Crystal; Space group; Functional; Result
orthorhombic LaEuZr2O7; Imma; r²SCAN; "n(Eu 4f) per atom summed over filled states 6.2; centre of gravity of the occupied Eu 4f states with respect to the top of the valence band -0.93 eV; n(Zr 4d) per atom summed over filled states 1.7; centre of gravity of the occupied Zr 4d states with respect to the top of the valence band -3.10 eV; n(O 2p) per atom summed over filled states 4.9; centre of gravity of the occupied O 2p states with respect to the top of the valence band -2.06 eV"
NbRhPt; Cmcm; r²SCAN; "n(Nb 4d) per atom summed over filled states 4.1; E_F-referenced center of mass of the occupied Nb 4d partial DOS -3.15 eV; n(Rh 4d) per atom summed over filled states 8.2; E_F-referenced center of mass of the occupied Rh 4d partial DOS -3.09 eV; n(Pt 5d) per atom summed over filled states 8.8; E_F-referenced center of mass of the occupied Pt 5d partial DOS -4.08 eV"
C4H3Cl2NS; P21/c; r2SCAN+rVV10; "n(S 3p) per atom summed over filled states 3.8; centre of gravity of the occupied S 3p states with respect to the top of the valence band -3.39 eV; n(Cl 3p) per atom summed over filled states 5.1; centre of gravity of the occupied Cl 3p states with respect to the top of the valence band -2.90 eV"
orthorhombic CaIrGa2Al2; Pmma; r²SCAN; "n(Al 3p) per atom summed over filled states 2.1; E_F-referenced center of mass of the occupied Al 3p partial DOS -4.03 eV"
Bi-I; -; r2SCAN+rVV10; "n(Bi 6s) per atom summed over filled states 1.9; E_F-referenced center of mass of the occupied Bi 6s partial DOS -10.83 eV; n(Bi 6p) per atom summed over filled states 3.1; E_F-referenced center of mass of the occupied Bi 6p partial DOS -2.58 eV"
hexagonal W3MoTe4Se4; P-6m2; r2SCAN+rVV10; "n(W 5d) per atom summed over filled states 5.1; centre of gravity of the occupied W 5d states with respect to the top of the valence band -2.75 eV; n(Mo 4d) per atom summed over filled states 5.2; centre of gravity of the occupied Mo 4d states with respect to the top of the valence band -3.27 eV; n(Te 5s) per atom summed over filled states 1.8; centre of gravity of the occupied Te 5s states with respect to the top of the valence band -11.38 eV"
monoclinic Ac2NiMnO6; C2/m; r2SCAN+U; "n(Ac 5f) per atom summed over filled states 0.4; centre of gravity of the occupied Ac 5f states with respect to the top of the valence band -2.71 eV; n(O 2p) per atom summed over filled states 4.9; centre of gravity of the occupied O 2p states with respect to the top of the valence band -2.60 eV"
monoclinic C13H12N2O2; P2_1; r2SCAN+rVV10; "n(C 2p) per atom summed over filled states 2.8; centre of gravity of the occupied C 2p states with respect to the top of the valence band -5.03 eV; n(H 1s) per atom summed over filled states 0.7; centre of gravity of the occupied H 1s states with respect to the top of the valence band -6.08 eV; n(O 2p) per atom summed over filled states 4.4; centre of gravity of the occupied O 2p states with respect to the top of the valence band -4.29 eV"
BaFe2In9; P6/mmm; r²SCAN; "n(Ba 5p) per atom summed over filled states 6.0; E_F-referenced center of mass of the occupied Ba 5p partial DOS -14.60 eV; n(Fe 3d) per atom summed over filled states 6.9; E_F-referenced center of mass of the occupied Fe 3d partial DOS -2.29 eV; n(In 5s) per atom summed over filled states 1.2; E_F-referenced center of mass of the occupied In 5s partial DOS -5.42 eV"
monoclinic Dy2Co3Ge5; C2/c; r²SCAN; "n(Ge 4p) per atom summed over filled states 2.8; E_F-referenced center of mass of the occupied Ge 4p partial DOS -3.73 eV"
cubic ZrAgAuIn; F-43m; r²SCAN; "n(Zr 4d) per atom summed over filled states 3.2; E_F-referenced center of mass of the occupied Zr 4d partial DOS -2.81 eV; n(Ag 4d) per atom summed over filled states 9.7; E_F-referenced center of mass of the occupied Ag 4d partial DOS -5.86 eV; n(Au 5d) per atom summed over filled states 9.5; E_F-referenced center of mass of the occupied Au 5d partial DOS -5.62 eV"
orthorhombic FrYbCoSe3; Cmcm; r2SCAN+rVV10; "n(Yb 5d) per atom summed over filled states 2.0; n(Yb 4f) per atom summed over filled states 13.4; E_F-referenced center of mass of the occupied Yb 4f partial DOS -1.32 eV; n(Co 3d) per atom summed over filled states 7.4; E_F-referenced center of mass of the occupied Co 3d partial DOS -2.56 eV; n(Se 4p) per atom summed over filled states 4.8"
SrIn2Sn6; Cmmm; r²SCAN; "n(In 5s) per atom summed over filled states 1.5; E_F-referenced center of mass of the occupied In 5s partial DOS -4.23 eV; n(In 5p) per atom summed over filled states 1.5; E_F-referenced center of mass of the occupied In 5p partial DOS -4.11 eV; n(Sn 5s) per atom summed over filled states 1.6; E_F-referenced center of mass of the occupied Sn 5s partial DOS -6.95 eV"
orthorhombic YbNiC2; Amm2; r²SCAN; "n(Yb 5d) per atom summed over filled states 1.8; E_F-referenced center of mass of the occupied Yb 5d partial DOS -4.92 eV; n(Yb 4f) per atom summed over filled states 13.6; E_F-referenced center of mass of the occupied Yb 4f partial DOS -0.69 eV; n(Ni 3d) per atom summed over filled states 8.7; E_F-referenced center of mass of the occupied Ni 3d partial DOS -2.57 eV"
tetragonal Y5SnSe4; I4/m; r2SCAN+rVV10; "n(Y 4d) per atom summed over filled states 2.1; n(Sn 5s) per atom summed over filled states 1.3; E_F-referenced center of mass of the occupied Sn 5s partial DOS -7.96 eV; n(Sn 5p) per atom summed over filled states 3.2; E_F-referenced center of mass of the occupied Sn 5p partial DOS -2.19 eV; n(Se 4p) per atom summed over filled states 4.6"
Fe2Ni9Sn; P4/mmm; r²SCAN; "n(Sn 5p) per atom summed over filled states 3.1; E_F-referenced center of mass of the occupied Sn 5p partial DOS -4.74 eV"
monoclinic Ca2FeAl2Si3O12(OH); P2_1/m; r2SCAN+U; "n(Fe 3d) per atom summed over filled states 5.6; centre of gravity of the occupied Fe 3d states with respect to the top of the valence band -5.80 eV; n(Al 3p) per atom summed over filled states 0.7; centre of gravity of the occupied Al 3p states with respect to the top of the valence band -4.66 eV; n(H 1s) per atom summed over filled states 0.4; centre of gravity of the occupied H 1s states with respect to the top of the valence band -6.60 eV"
tetragonal YPtAuGa2; P4/nmm; r²SCAN; "n(Ga 4s) per atom summed over filled states 1.2; E_F-referenced center of mass of the occupied Ga 4s partial DOS -7.00 eV; n(Ga 4p) per atom summed over filled states 2.4; E_F-referenced center of mass of the occupied Ga 4p partial DOS -3.41 eV"
SrLaNi2As2; P-3m1; r²SCAN; "n(La 5d) per atom summed over filled states 2.1; n(La 4f) per atom summed over filled states 0.2; E_F-referenced center of mass of the occupied La 4f partial DOS -1.60 eV; n(Ni 3d) per atom summed over filled states 9.0; E_F-referenced center of mass of the occupied Ni 3d partial DOS -1.46 eV; n(As 4s) per atom summed over filled states 1.6"
monoclinic Sr2Zn3Ga; Cm; r²SCAN; "n(Zn 3d) per atom summed over filled states 10; E_F-referenced center of mass of the occupied Zn 3d partial DOS -7.26 eV; n(Ga 4s) per atom summed over filled states 1.7; E_F-referenced center of mass of the occupied Ga 4s partial DOS -5.95 eV; n(Ga 4p) per atom summed over filled states 3.6; E_F-referenced center of mass of the occupied Ga 4p partial DOS -1.70 eV"
Cr5Ge3C; P63/mcm; r²SCAN; "n(Cr 3d) per atom summed over filled states 5.1; E_F-referenced center of mass of the occupied Cr 3d partial DOS -2.29 eV; n(Ge 4s) per atom summed over filled states 1.3; E_F-referenced center of mass of the occupied Ge 4s partial DOS -9.63 eV; n(Ge 4p) per atom summed over filled states 3.0; E_F-referenced center of mass of the occupied Ge 4p partial DOS -3.91 eV"
orthorhombic La4NiGe3; Pmm2; r²SCAN; "n(La 5d) per atom summed over filled states 2.2; E_F-referenced center of mass of the occupied La 5d partial DOS -1.76 eV; n(La 4f) per atom summed over filled states 0.1; E_F-referenced center of mass of the occupied La 4f partial DOS -1.39 eV; n(Ni 3d) per atom summed over filled states 8.9; E_F-referenced center of mass of the occupied Ni 3d partial DOS -1.66 eV"
rhombohedral Tl2ThU3O12; R-3m; r²SCAN; "n(O 2p) per atom summed over filled states 4.5; centre of gravity of the occupied O 2p states with respect to the top of the valence band -1.88 eV"
orthorhombic DyFe6Sn6; Cmcm; r²SCAN; "n(Sn 5p) per atom summed over filled states 2.9; E_F-referenced center of mass of the occupied Sn 5p partial DOS -3.84 eV"